Computed values

solid Rh2(C11H19N2)4 (C11H19N2 has SMILES CC(C)(C)c1cc(C(C)(C)C)[n-]n1), molecular crystal, space group C2/c, 2 formula units per primitive cell / r²SCAN-D4//rev-vdW-DF2 (remark: the same calculation in rev-vdW-DF2 missed its lab check on differences between like compounds; melting and decomposition are ignored; this method overstates metal-organics' vapor pressures, on average over tenfold) / log10 of the 25 °C saturation vapor pressure in Pa -8.4 / log10 of the 250 °C saturation vapor pressure in Pa 3.1 / log10 of the 300 °C saturation vapor pressure in Pa 4.4 / log10 of the 350 °C saturation vapor pressure in Pa 5.5 / temperature for a sublimation pressure of 1 Torr 492 K
AsF5(s), molecular crystal, space group P63/mmc, 2 formula units per primitive cell / r²SCAN-D4//rev-vdW-DF2 (remark: the same calculation in rev-vdW-DF2 missed its lab check on differences between like compounds; melting and decomposition are ignored) / log10 of the -175 °C saturation vapor pressure in Pa -7.4 / log10 of the -125 °C saturation vapor pressure in Pa -0.5 / log10 of the -75 °C saturation vapor pressure in Pa 2.8 / log10 of the 25 °C saturation vapor pressure in Pa 6.1 / temperature for a sublimation pressure of 1 Torr 185 K
solid Zr2(acac)2(OiPr)6, molecular crystal, space group P-1, 1 formula unit per primitive cell / rev-vdW-DF2 (remark: this method missed its lab check on differences between like compounds; melting and decomposition are ignored; this method overstates metal-organics' vapor pressures, on average over tenfold; the volume may be wrong, to judge by measurements; this functional's sublimation energies depend on the pseudopotentials) / log10 of the 25 °C saturation vapor pressure in Pa -6.0 / log10 of the 100 °C saturation vapor pressure in Pa -0.3 / log10 of the 150 °C saturation vapor pressure in Pa 2.4 / log10 of the 200 °C saturation vapor pressure in Pa 4.5 / temperature for a sublimation pressure of 1 Torr 417 K
solid Mo(C5H4tBu)2Cl2, molecular crystal, space group P21 / rev-vdW-DF2 (remark: this method missed its lab check on differences between like compounds; melting and decomposition are ignored; this method overstates metal-organics' vapor pressures, on average over tenfold; this functional's sublimation energies depend on the pseudopotentials) / log10 of the 25 °C saturation vapor pressure in Pa -10.3 / log10 of the 225 °C saturation vapor pressure in Pa 0.6 / log10 of the 275 °C saturation vapor pressure in Pa 2.0 / log10 of the 325 °C saturation vapor pressure in Pa 3.3 / temperature for a sublimation pressure of 1 Torr 551 K
solid Cu(C7H10)(C5F7O2) (C7H10 has SMILES C=C(C)C#CCC, C5F7O2 has SMILES O=C(C(F)=C([O-])C(F)(F)F)C(F)(F)F), molecular crystal, space group P21/c, 4 formula units per primitive cell / r²SCAN+rVV10//rev-vdW-DF2 (remark: the same calculation in rev-vdW-DF2 missed its lab check on differences between like compounds; melting and decomposition are ignored) / log10 of the 25 °C saturation vapor pressure in Pa -3.5 / log10 of the 75 °C saturation vapor pressure in Pa -0.4 / log10 of the 125 °C saturation vapor pressure in Pa 1.9 / temperature for a sublimation pressure of 1 Torr 404 K
solid Al2(C2H6NO)2(Et)4 (C2H6NO has SMILES NCC[O-]), molecular crystal, space group P21/c, 2 formula units per primitive cell / rev-vdW-DF2 (remark: this method missed its lab check on differences between like compounds; melting and decomposition are ignored; this method overstates metal-organics' vapor pressures, on average over tenfold; this functional's sublimation energies depend on the pseudopotentials) / log10 of the 25 °C saturation vapor pressure in Pa -7.3 / log10 of the 150 °C saturation vapor pressure in Pa 0.3 / log10 of the 200 °C saturation vapor pressure in Pa 2.2 / log10 of the 250 °C saturation vapor pressure in Pa 3.8 / temperature for a sublimation pressure of 1 Torr 470 K